monoclinic LaCN2F (space group P2_1/m); r2SCAN; average electron effective mass: 1.50 mₑ
Na2HgS2 (space group Pbca); r2SCAN; average electron effective mass: 0.71 mₑ
monoclinic Cd2SrK2Se4 (space group C2/m); r²SCAN+rVV10; average electron effective mass: 0.25 mₑ
rhombohedral Ag3K3P2 (space group R-3m); r²SCAN+rVV10; average electron effective mass: 0.32 mₑ
Cs2Cu2PaS4 (space group C2/m); r²SCAN+rVV10; average electron effective mass: 2.90 mₑ
orthorhombic PuZnKSe3 (space group Cmcm); r²SCAN+rVV10; average electron effective mass: 4.20 mₑ
triclinic C14H8F16I2N2 (space group P-1); r²SCAN+rVV10; average electron effective mass: 6.60 mₑ
monoclinic NbZrO4 (space group C2/m); r2SCAN; average electron effective mass: 1.50 mₑ
rhombohedral Am3ScO6 (space group R-3); r2SCAN; average electron effective mass: 8.50 mₑ
Ac2SeSF2 (space group P-3m1); r2SCAN; average electron effective mass: 0.41 mₑ
CsB5O8 (space group Pnma); r2SCAN; average electron effective mass: 0.56 mₑ
La3Mo4O16F (space group P-1); r2SCAN; average electron effective mass: 9.20 mₑ